Simulation summary

r2SCAN meta-GGA gives a single S atom inserted into amorphous TaN (in one cell, at the most stable site, with nearby atoms Ta 2.49, Ta 2.56, Ta 2.56, Ta 2.57, Ta 2.58, N 2.84, N 2.86, Ta 3.13 Å away, without zero-point energy) (remark: not checked against measurements; a cell of the glass isn't fully settled; a most stable site has a host atom moved to another place, and a lower one may have been missed; a learned potential made the glass) an E_sol (most stable site, per atom, vs. triplet S2 gas) of -1.56 eV. PBEsol on rescaled r²SCAN geometries predicts that a single C atom inserted into amorphous Ru37Ta37N26 (averaged over supercells, no ZPE correction) (remark: not checked against measurements; a cell of the glass isn't fully settled; a learned potential made the glass) has a solution energy per solute atom at the energetically preferred site, with respect to diamond of -0.45 eV. RPBE on rescaled r²SCAN geometries gives an extra O atom in amorphous Hf41Si11N48 (in one cell, at the most stable site, with nearby atoms Hf 2.05, Hf 2.05, Hf 2.18 Å away, without zero-point energy) (remark: not checked against measurements; a most stable site has a host atom moved to another place, and a lower one may have been missed; a learned potential made the glass) an E_sol (most stable site, per atom, vs. triplet O2 gas) of -4.70 eV. PBEsol on rescaled r²SCAN geometries gives an extra O atom in amorphous Cu50Zr50 (in one cell, at the most stable site, with nearby atoms Zr 2.18, Zr 2.23, Zr 2.28, Zr 2.34, Zr 2.36, Zr 2.49 Å away, without zero-point energy) (remark: not checked against measurements; a learned potential made the glass) an E_sol (most stable site, per atom, vs. triplet O2 gas) of -5.68 eV. r2SCAN meta-GGA predicts that a single C atom inserted into amorphous Ru80P20 (averaged over supercells, no ZPE correction) (remark: not checked against measurements; a learned potential made the glass) has a solution energy per solute atom at the energetically preferred site, with respect to diamond of 0.53 eV. RPBE on rescaled r²SCAN geometries predicts that an extra F atom in amorphous Ru70Ta30 (mean over cells, without zero-point energy) (remark: not checked against measurements; the glass itself settled at a site, which makes this unsure; a most stable site has a host atom moved to another place, and a lower one may have been missed; a learned potential made the glass) has a lowest site solution energy per atom referenced to gaseous F2 of -1.33 eV. PBEsol on rescaled r²SCAN geometries gives a single He atom inserted into amorphous WN (in one cell, at the most stable site, with nearby atoms N 2.33, N 2.40, N 2.44, W 2.45, N 2.48, N 2.60, N 2.63, N 2.64, W 2.93, W 2.98, W 3.07, W 3.07, W 3.12 Å away, without zero-point energy) (remark: not checked against measurements; a learned potential made the glass) an incorporation energy at the most stable site per atom, relative to He gas of 0.52 eV. PBEsol on rescaled r²SCAN geometries gives a single F atom inserted into amorphous TaC (one simulated sample, most stable site, local environment of Ta at 2.08, 2.34 and 2.40 Å, neglecting zero-point motion) (remark: not checked against measurements; a site's energy may be too low, if the glass itself settled; a most stable site has a host atom moved to another place, and a lower one may have been missed; a learned potential made the glass) a lowest site solution energy per atom referenced to gaseous F2 of -3.77 eV. r2SCAN meta-GGA predicts that a single F atom inserted into amorphous W4N (one simulated sample, most stable site, local environment of W at 2.08, 2.10 and 2.24 Å, neglecting zero-point motion) (remark: not checked against measurements; the glass itself settled at a site, which makes this unsure; a most stable site has a host atom moved to another place, and a lower one may have been missed; a learned potential made the glass) has a lowest site solution energy per atom referenced to gaseous F2 of -2.20 eV. r2SCAN meta-GGA gives a single O atom inserted into amorphous W39Si23N38 (averaged over supercells, no ZPE correction) (remark: not checked against measurements; a most stable site has a host atom moved to another place, and a lower one may have been missed; a site's energy may be too low, if the glass itself settled; a cell of the glass isn't fully settled; a learned potential made the glass) an E_sol (most stable site, per atom, vs. triplet O2 gas) of -3.89 eV. PBEsol on rescaled r²SCAN geometries gives a single H atom inserted into amorphous Ti47N33O20 (one simulated sample, most stable site, local environment of Ti at 1.80, 1.82 and 1.93 Å, neglecting zero-point motion) (remark: not checked against measurements; a learned potential made the glass) a lowest site solution energy per atom referenced to gaseous H2 of -0.52 eV. PBEsol on rescaled r²SCAN geometries predicts that a single C atom inserted into amorphous Al60Ti40 (in one cell, at the most stable site, with nearby atoms Ti 2.03, Ti 2.04, Al 2.07, Ti 2.12, Ti 2.18, Ti 2.18 Å away, without zero-point energy) (remark: not checked against measurements; a learned potential made the glass) has a solution energy per solute atom at the energetically preferred site, with respect to diamond of -1.11 eV.